DFT results

Within PBEsol at r2SCAN's lattice, C on Si's site next to Sn on Si's site in α-quartz SiO2 [P3221] (charge 0, C1 symmetry, local vibrational mode: the 2nd highest of 5, in a phonon gap) (remark: its lab check passed, but had no case like this; the structure may be metastable in r2SCAN) is found to have a harmonic wavenumber of 979 1/cm.
The band of the Si-H stretch of SiH bonded to three Si (one mode per cell) at the reacting site after the step O-H* + HfCl4 → O-HfCl3* + HCl on Si(100)-(2×1), with one OH and one H on each dimer, and every OH on the same side of the row (1.2 nm² cell) was studied in PBEsol (remark: the product may have lower forms), where its harmonic wavenumber equals 2112 1/cm.